* beta-Zn2P2O7 (space group C2/m), O vacancy, site 8j at 0.22 0.15 0.22: HSE06 (remark: further charges may be stable) trap level Et − Ev (2+/0) 3.06 eV, trap depth Ec − Et (2+/0) 2.87 eV
* NiAl3 (space group No. 62): r2SCAN shortest Ni–Al bond length 2.43 Å
* D03 Cu3Al, dilute Si dopant: r2SCAN (remark: it replaces Al) solution energy E_sol at solute saturation 0.13 eV, solute relaxation volume -1.5 Å³ per solute atom
* PbTi2O5 (space group Pmmn), (010) surface, ending in O over Ti, O and PbO, from the bulk band edges: HSE06 IP 6.69 eV
* Hf3GeO8 (space group I-42m), N on O's site, site 8i at 0.21 0.21 0.41: r2SCAN with HSE06 band edges spectral width of the emission at T = 300 K (e⁻ capture, initial q = 0) 0.72 eV
* Cr2NiB2 (space group No. 71), pair of Cr_Ni and Ni_Cr antisite defects, charge: 0: r2SCAN formation energy of a close antisite pair 2.40 eV
* TaFeRu2(110) slab (space group No. 225), TaFeRu2-terminated, with TaFeRu2 beneath: r2SCAN outward shift δz of outer Ta atoms with respect to mid-slab -0.06 Å, outward shift δz of outer Fe atoms with respect to mid-slab 0.05 Å, outward shift δz of outer Ru atoms with respect to mid-slab -0.11 Å
* zinc-blende Si0.5Ge0.5 (space group No. 216), boron incorporated on the silicon sublattice adjacent to an interstitial fluorine atom, long-range-ordered alloy: r2SCAN (remark: B_Si–F_i can rearrange into a lower defect) metastable trap level Et − Ev (-/2-) 0.40 eV